NaLiCrO4 [Cmcm]
functional: GGA-PBEsol
remark: doubtful: the cell and its end members may not have kept one structure
energy of mixing from Na2CrO4 and Li2CrO4 in the Cmcm structure: -0.393 meV/atom